Computed values

Ga2AlN3 in R3, Si_Al (site 1 of 2), 1/4 substitution by GGA-PBE -> unit-cell edge length a 5.533 Å, lattice parameter c 15.57 Å, mean dopant–neighbour distance over the 4 closest atoms 1.788 Å, atomic volume change ΔΩ/Ω0 0.713 %